crystal & space group & functional & theoretical least direct gap [eV] \\
\hline
hexagonal BaH6RbSc & No. 174 & r2SCAN+rVV10 & 3.19 \\